| Crystal | Symmetry | System | Functional | Remark | Result |
|---|---|---|---|---|---|
| AlTa2C | P6_3/mmc | indium dopant on an aluminum site | optB86b-vdW on r²SCAN geometries | not checked against measurements | heat of solution of indium (references: bulk In and bulk Al) 0.75 eV |
| VN | P-6m2 | potassium dopant on a vanadium site | optB86b-vdW on r²SCAN geometries | not checked against measurements; a structure wasn't relaxed in its final electronic state | heat of solution of potassium (references: bulk K and bulk V) 9.64 eV |
| Mo2N | I41/amd | Hf on Mo's site | r2SCAN | not checked against measurements; the host's order may not be its lowest; the perfect host can distort, which makes this less sure; the ideal crystal is unstable in this method; may not be converged with the cell's size | heat of solution of hafnium (references: bulk Hf and bulk Mo) -2.17 eV |
| Mo2C | Pbcn | sulfur trapped by the molybdenum vacancy, S next to 4 Mo and 2 C, host C displaced off the lattice sites, including the vacancy's formation, S taken from S2 gas, removed Mo referred to the pure element | r2SCAN | not checked against measurements | solution energy E_sol excluding zero-point energy 2.03 eV; solution energy E_sol including zero-point energy 2.06 eV |
| amorphous-phase GeO2 | - | one H2 molecule, at one cell's lowest site, centred 3.03 Å from the nearest atom of the undisturbed glass, closest contact H to O 2.83 Å | rev-vdW-DF2 on r²SCAN+rVV10 geometries | not checked against measurements; a learned potential made the glass | solution energy (relative to the free gas, negative if bound) -0.12 eV |
| AlRu | Pm-3m | iridium dopant on an aluminum site | PBEsol on r²SCAN geometries | not checked against measurements | heat of solution of iridium (references: bulk Ir and bulk Al) 2.14 eV |
| TaC | Fm-3m | interstitial iodine, most stable site, I takes a site of C and pushes that atom out, I next to 6 Ta and 12 C, host C displaced off the lattice sites, I taken from HI with release of H2 | r²SCAN+rVV10 on rescaled r²SCAN geometries | not checked against measurements; the small cell strains the interstitial, raising its energy | solution energy E_sol excluding zero-point energy 14.13 eV; zero-point-corrected dissolution energy (zero-point term from r²SCAN) 14.16 eV |
| AlTi2C | P6_3/mmc | indium dopant on a titanium site | optB86b-vdW on r²SCAN geometries | not checked against measurements | heat of solution of indium (references: bulk In and bulk Ti) 3.35 eV |
| Mo3Al | Pm-3n | Ag on Mo's site, rich limits set by the pure elements or spontaneous vacancies, ignoring other compounds | r2SCAN | not checked against measurements | dissolution energy of Ag from bulk Ag (Mo-rich) 2.54 eV; dissolution energy of Ag from bulk Ag (Al-rich) 2.20 eV |
| Ni3Si | Pm-3m | interstitial palladium | RPBE on r²SCAN geometries | not checked against measurements; it pushes an atom of Ni off its site | solution energy of Pd relative to bulk Pd 3.32 eV |
| amorphous-phase GeSe2 | - | one H2 molecule, at one cell's lowest site, centred 3.15 Å from the nearest atom of the undisturbed glass, closest contact H to Se 3.05 Å | r²SCAN+rVV10 | not checked against measurements; a learned potential made the glass | solution energy (relative to the free gas, negative if bound) -0.10 eV; zero-point energy correction to the solution energy 0.05 eV |
| Al3Nb | I4/mmm | boron trapped by the niobium vacancy, B next to 4 Al and 1 Nb, including the vacancy's formation, B taken from B2H6 with release of H2, removed Nb referred to the pure element | RPBE on rescaled r²SCAN geometries | not checked against measurements; a site further from the vacancy may bind it more | solution energy E_sol excluding zero-point energy 4.29 eV; zero-point-corrected dissolution energy (zero-point term from r²SCAN) 3.95 eV |